Calculated properties

| Formula | Symmetry | Case | Method | Remark | Result |
|---|---|---|---|---|---|
| hydroxylated monoclinic HfO2(001), with 7.6 bridging OH per nm², then modified (added HF: 0.9 per nm²) | - | recoil ejection of F from the surface, F atom 0.08 Å below the topmost atom, with 1 F-Hf bond to the surface, 8.409 eV recoil along the outward surface normal, 1.06 nm² cell, 0 K, single trajectory | r2SCAN molecular dynamics | the fragment may still share charge with the slab where its flight was stopped | increase in potential energy at t = 50.67 fs 5.09 eV |
| amorphous 4:1:1 indium-gallium-zinc oxide | - | O atom (bonded to 4 In at 2.05 to 2.39 Å), melt-quench model no. 7, without defects | HSE06 on r2SCAN geometries | such values missed their lab check; a learned potential made the glass | C_Q (e²qQ/h) of ¹⁷O 2.11 MHz |
| Nb on Ru's site in amorphous Ru46W28N26 | - | mean over sites | PBEsol on r2SCAN geometries | not checked against measurements; a learned potential made the glass; only 2 sites gave a value; sites were chosen for an easy hop of the host's atom | E_m into a neighbouring V_Ru 0.53 eV |
| GaSb (F-43m) with Cd replacing 1.56% of the Ga atoms (2.7×10²⁰ cm⁻³) | - | neutral dopants in a periodic supercell, undoped r2SCAN+rVV10 lattice parameters | DFT (r2SCAN) | not checked against measurements | computed bandgap variation arising from impurity-induced lattice strain alone -0.018 eV |
| the gas-phase dissociation Ru(acac)2(cod) → Ru(acac)(cod) + acac | - | acac: acetylacetonato, cod: 1,5-cyclooctadiene | PBE0-D3(BJ)//ωB97X-D3(BJ) | not checked against measurements | BDE(0 K) 2.75 eV |
| zero-bias junction of FE Hf0.5Zr0.5O2(001) (Pca2_1) with Ti-terminated TiN(111) on both sides | - | 8 cation planes thick, ordered alloy, rock-salt TiN strained to fit the film, abrupt single-domain model, polarization counted from cubic fluorite, polarized from bottom to top, with one added H atom in the top electrode, one per 79 Å², neutral cell | PBEsol with a finer k-mesh on r2SCAN+rVV10 geometries | not checked against measurements; the film became distorted at an interface | formation energy of the inserted hydrogen atom relative to H2 at 0 K, uncorrected 1.91 eV |
| AlAs | F-43m | under a constant hydrostatic tension of 2 GPa, in tension along [111], other stresses relaxed, stress and strain counted from the hydrostatic state | HSE06 on r2SCAN geometries | on a coarse k-mesh that may miss the band edges | band-gap energy at the highest point of the r2SCAN stress–strain curve 0.92 eV |
| IrAl | Pm-3m | Ta migration by the vacancy mechanism, on Ir's site, paired with a vacancy of Ir | PBEsol on r2SCAN geometries | - | transition-state tantalum magnetic moment 0 μB |
| hexagonal ZnO | No. 186 | Zn-site Sn at an a-type TED, Burgers vector 1/3⟨11-20⟩, line along [0001], glide plane (1-100), core structure: 8 ring, one defect per 10.4 Å of line | DFT (r2SCAN) | this method missed its lab check in Si | E_b to the dislocation (E_b > 0 attractive), E_F − E_VBM = 0.18 eV 1.10 eV; E_b to the dislocation (E_b > 0 attractive), E_F − E_VBM = 1.19 eV 1.22 eV |
| bare Ag(111) | - | ordered monolayer of the alkyne C20H38 (R-C≡CH → RCC* + ½ H2, R = octadecyl), 4.63 molecules per nm², 1 per cell | r2SCAN+rVV10 on rev-vdW-DF2 geometries | this kind of calculation missed its lab check; such changes were mostly too negative | work function shift relative to the uncoated surface -1.59 eV |
| polar o-Hf0.5Zr0.5O2 with 6.25% of the cations replaced by Al and 1.56% of the O sites left vacant as compensation | - | (001)-oriented film at +1% biaxial strain, single Hf15Zr15Al2O63 special quasirandom structure, lowest unconstrained polarization-switching path found for 32 formula units | HSE06 on r2SCAN+rVV10 geometries | not checked against measurements; the path passes a structure below both polar states | activation barrier for ferroelectric switching 8.6 meV per formula unit |
| amorphous In-Ga-Zn oxide (In:Ga:Zn = 2:1:3) | - | O atom (neighbours Ga at 1.84 Å (which has 4 O), Zn at 1.87 Å (4 O), In at 2.19 Å (6 O); 2.65 Å from the defect) at an O vacancy (charge +2; the missing O was bonded to 2 In and 1 Zn; nearest metals In at 2.3 Å, In at 2.5 Å, Zn at 2.8 Å, Ga at 2.9 Å and Ga at 3.0 Å), 1 eV broadening, energy scale calibrated to ZnO's measured peak | r2SCAN with a full core hole | not checked against measurements; a learned potential made the glass | O K-edge XAS peak cross-section (1st of 2 peaks) 0.99 Mb; σ_abs at O K-edge peak 2 of 2 0.42 Mb |
| a-In-Ga-O (cation ratio In:Ga = 1:2) | - | O atom (neighbours Ga at 1.87 Å (which has 4 O), Ga at 1.89 Å (4 O), Ga at 1.93 Å (4 O); 1.67 Å from the defect) at an O vacancy (charge +2; the missing O was bonded to 1 In and 2 Ga; nearest metals Ga at 2.0 Å, Ga at 2.1 Å, In at 2.2 Å, Ga at 3.3 Å and Ga at 3.5 Å) | LAK ΔSCF on r2SCAN geometries | not checked against measurements; a learned potential made the glass; without the cell's charged background, about 0.2 eV higher per unit of positive charge | O 1s core-level binding energy shift relative to the O average in the defect-free film 1.14 eV |
| TS2 of Si-O bond cleavage in the SiO2 model cluster SiF3-OSi(OH)3 under aqueous acid hydrolysis with H3O⁺ | - | 1 further explicit water, etchant at 1 mol/L, associative path; at this point: 2 H transfers | ωB97M-V/SMD//B3LYP-D4 | - | WBI(Si–O_leaving) 0.52; central Si atomic charge (IAO) 2.08 e; net atomic charge of the leaving O from IAO population analysis -0.92 e |
| bare Re(0001) | - | ordered monolayer of the amine C12H27N (R-NH2 → RNH2*, R = dodecyl), 3.81 molecules per nm², 1 per cell | rev-vdW-DF2 | this kind of calculation missed its lab check | monolayer thickness (top atom of the uncoated surface to top atom of the molecules, excluding H) 12.1 angstrom |
| diffusion of the pair of substitutional Si and a vacancy on Al sites along the Σ5 (310)[001] symmetric tilt grain boundary in θ-CuAl2 | - | - | DFT (PBEsol) | not checked against measurements | energy of the defect at the boundary minus that of the same defect in bulk CuAl2 -1.07 eV |
| polar orthorhombic (Pca21) Hf0.5Zr0.5O2 with Ca on 3.12% of the cation sites and W on 3.12% of the cation sites | - | unstressed, one Hf15Zr15CaWO64 SQS, uniform polarization inversion, SA-type oxygen displacement across the cation planes, Pbcm structure on the path | DFT (r2SCAN) | the same calculation in r2SCAN+rVV10 missed its lab check; real films switch at far lower fields | ideal coercive field from the steepest point of the switching energy profile, forward 17.5 MV/cm; intrinsic coercive field from the maximum slope of the switching path, backward 18.2 MV/cm |
| α-cristobalite SiO2(101) slab with single (Q3) silanols at a coverage of 4.9 nm⁻² | - | intact adsorbed SiHMe(OEt)2, surface concentration Γ = 0.61 nm⁻² | r2SCAN on r2SCAN+rVV10 geometries | - | adsorbate-induced vacuum level shift relative to the adsorbate-free surface -0.62 eV |
| baddeleyite (ZrO2) | - | carbon substituting for oxygen paired with hafnium substituting for zirconium, charge +1, spin 1/2, on the O site with 3 Zr at a mean 2.09 Å, about C1 symmetry, nucleus: C with 1 O at 1.44 Å, 1 Zr at 2.15 Å and 1 Hf at 2.22 Å, part of the defect and with the most spin | r2SCAN on HSE06 geometries | - | N↑ − N↓ in the atom's Voronoi cell 0.700 electrons |
| 4H-SiC | P63mc | Zn on Si's site, 4H polytype, hexagonal (h) Si site, charge -1, 1 unpaired electron, no free-carrier scattering, 1e20 defects/cm³, averaged over directions | PBEsol (partly with r2SCAN force constants) + T-matrix and Boltzmann transport | the same calculation in r2SCAN missed its lab check on dopants that give free carriers; the defect's scattering is probably a little low; leaves out scattering by the defect's spin or reorientation; rough, as its electronic state depends on the k-points; sensitive to a small gap between the defect's levels | relative decrease in lattice thermal conductivity κ_L at 300 K 61 %; additional thermal resistivity at 300 K 3.6 m K/kW |
| otherwise clean Si(001)-2×1 with an in-plane strain of +3.0% | - | reaction SiH3* → SiH2* + H* (decomposition of an adsorbed fragment; the group's H moves to a surface Si atom that is two bonds from its site) at the two atoms of one dimer (Si-SiH3 and Si-H), surface cell area 2.51 nm² | r2SCAN+rVV10 | a bare dimer is flat rather than buckled in some state; its electronic state is in doubt; on this stretched face a flat dimer may be lower | H–Si distance for the bond formed in the reaction, in the product 1.49 angstrom |
| CuAlP2Se6 (monolayer, CuInP2S6-type) | - | polarization up, relaxed from polar initial positions | r2SCAN+rVV10 | this method missed its lab check; another form is lower than the polar one | height of the mobile cation above the layer's middle 1.172 angstrom |
| wurtzite AlN | P63mc | B on Al's site next to a vacancy of N, charge +3, Cs symmetry | RPBE at r2SCAN's lattice | - | mean separation of the defect's boron atom from 3 neighbouring nitrogen atoms 1.525 angstrom |
| chlorine interstitial defect in amorphous In-Ga-Zn oxide of metal composition In:Ga:Zn = 5:1:3 | - | charge -1, as a chloride ion, with Cl bonded to Zn at 2.32 Å, In at 2.64 Å, Zn at 2.69 Å, Zn at 2.76 Å | DFT (r2SCAN) | a learned potential made the glass | highest harmonic frequency from a partial Hessian of the defect atoms only 252 cm-1; atoms-in-molecules (AIM) charge on that chlorine atom -0.67 e |
| the Si adatom on Si-terminated MnP-type PdSi(001) | - | ideal cut, lowest-energy termination | RPBE | not checked against measurements; its lowest form is Si vacancy plus 2 × Si adatom; a lower form of the defect may exist; may depend on the cell's size; may not be converged with the cell's size; this ideal face wouldn't be stable in equilibrium | effective formation energy E_f,eff at T = 300 °C, referenced to the stoichiometric bulk -1.90 eV |
| cassiterite (SnO2) | - | gallium substituting for tin paired with zinc substituting for tin, charge -2, spin 1/2, about Cs symmetry, nucleus: Sn with 6 O at 1.99 to 2.14 Å, 2.14 Å from the atom with the most spin | DD-PBE0 on HSE06 geometries | - | N↑ − N↓ in the atom's Voronoi cell -0.006 electrons |
| amorphous 2:3:1 indium-gallium-zinc oxide | - | Ga atom (bonded to 4 O; 2.86 Å from the defect) at an O vacancy holding one H (charge -1; as H on metal; the missing O was bonded to 2 In and 2 Ga; nearest metals In at 1.6 Å, In at 2.1 Å, Ga at 2.2 Å, Ga at 2.3 Å and Zn at 3.4 Å) | HSE06 on r2SCAN geometries | such values missed their lab check; a learned potential made the glass; metals trap two of the electrons, and in HSE06 such forms are almost never as stable as charge +1; the sign means little, as η is near 1 | C_Q(⁷¹Ga) -15.4 MHz |
| reaction Ru(acac)2(CO)2* → Ru(acac)2(CO)* + CO* on Ru(10-15) precovered with 8.9 H per nm² | - | 1.69 nm² cell, acac: acetylacetonate | harmonic transition-state theory on rev-vdW-DF2 | this method missed its lab check on clean surfaces' barriers; may be too fast, as any rise to the separated fragments isn't counted | log10 k_fwd (s⁻¹) at 200 °C 12.3; log10 k_fwd (s⁻¹) at 300 °C 12.4; log10 k_fwd (s⁻¹) at 400 °C 12.5 |
| cubic RuTi | No. 221 | palladium substituting for titanium | PBEsol on r2SCAN geometries | not checked against measurements; may not be converged with the cell's size | heat of solution of palladium (references: bulk Pd and bulk Ti) 2.12 eV |
| gas-phase dissociative ionization e⁻ + SbCl2(NEtMe) → SbCl(NEtMe)⁺ + Cl + 2 e⁻ | - | - | ωB97M-V//ωB97X-D3(BJ) | not checked against measurements | thermochemical threshold at 0 K 10.25 eV |
| Si2Cl6 decomposition (Si2Cl6* → 2 SiCl3*) on Si-terminated NbSi2(10-12) predosed with 3.3 N(CH3)2 per nm² | - | 1.53 nm² surface supercell | RPBE//rev-vdW-DF2 | an adsorbed state may be short-lived; the surface itself rearranges; the layer rearranges into a higher form than its reference, and a lower one may exist; the search may have missed a lower arrangement of the layer; a lower path, on which other bonds change too, may exist; only an estimate, as no saddle converged; the reactant is unbound in this method, so this means little | transition-state energy relative to the adsorbed reactant 3.96 eV |
| amorphous 3:1:1 indium-gallium-zinc oxide | - | O atom (bonded to 2 In and 1 Zn; 2.89 Å from the defect) at an O vacancy holding one H (charge +1; as H on metal; the missing O was bonded to 3 In and 1 Zn; nearest metals In at 2.1 Å, In at 2.2 Å, Zn at 2.2 Å, In at 2.4 Å and Ga at 2.9 Å) | DFT (r2SCAN) | not checked against measurements; a learned potential made the glass; without the cell's charged background, about 0.2 eV higher per unit of positive charge; with the core hole its sign may differ | initial-state ΔBE(O 1s) vs. the O mean in the defect-free film 0.17 eV; initial-state oxygen 1s core-electron binding energy minus that of the same atom without the defect 0.12 eV |